First-principles data

CoHfO3 (space group R-3)
functional: r²SCAN
electron effective mass m*: 2.43 m_0